Simulation summary

HSE06 on r2SCAN geometries gives an O atom (of a hydroxyl; neighbours Ga at 1.89 Å (which has 4 O), Zn at 2.14 Å (4 O), Zn at 2.43 Å (4 O); H at 0.980 Å; 0.98 Å from the defect) at interstitial H (charge -1; as a hydroxyl; nearest metals Ga at 2.3 Å, Ga at 2.4 Å, Ga at 2.7 Å, Zn at 2.7 Å and Zn at 2.7 Å) in amorphous InGaZnO4 (a-InGaZnO4) (remark: such values missed their lab check; a learned potential made the glass; the structure isn't a minimum in HSE06; it may ionize in a larger cell; metals trap two of the electrons, and in HSE06 such forms are almost never as stable as charge +1; includes a lasting rearrangement of the glass) a C_Q(¹⁷O) of -5.53 MHz and an electric-field-gradient (EFG) asymmetry η of 0.70.

HSE06 on r2SCAN+rVV10 geometries predicts that a free-standing (010) film of 6 cation layers cut from monoclinic (P21/c) ZrO2 (with 1 × (O replaced by NH) on each face per 27 Å² cell) (remark: not checked against measurements) has a surface energy γ (mean of both faces, relative to the crystal and free NH3 and H2O at 0 K) of 2.0 J/m2, a formation energy relative to bulk monoclinic P21/c and gas-phase NH3 and H2O at 0 K of 552.2 meV per cation and a formation energy per NH replacing one O of the pristine slab, using NH3 and producing H2O (negative if favorable) of 1.145 eV.

transition-state theory on r2SCAN+rVV10 gives the etch step *RuO + *F → RuOF(g) (the Ru is an adatom, and takes F from the terrace) on Ru(0001) bearing 1.0 terrace F per nm² (1.01 nm² surface cell) (remark: not checked against measurements; a higher saddle may lie on the way; the products lie above the transition state; the saddle may be that of another motion) a log10 of the rate constant of the barrier-crossing step at 25 °C, with k in s⁻¹ of 6.3, a log10 of the rate constant of the barrier-crossing step at 250 °C, with k in s⁻¹ of 9.2 and a log10 of the rate constant of the barrier-crossing step at 600 °C, with k in s⁻¹ of 10.8.

DFT-r2SCAN predicts that Ni substituting for Si at the coincidence interface of Si-terminated NiSi2(111) with Ti-terminated TiN(111) (antisite on an Si site, 1.0 Å from the interface, 0.88 nm²/antisite, 7:12 matched surface cells, rotated 10.9°, TiN strained by -2.8%/-2.8%) (remark: not checked against measurements; an idealized interface, with no sites tried inside the TiN) has a ΔE_seg from a substitutional site in bulk NiSi2 (negative = attractive) of 0.72 eV.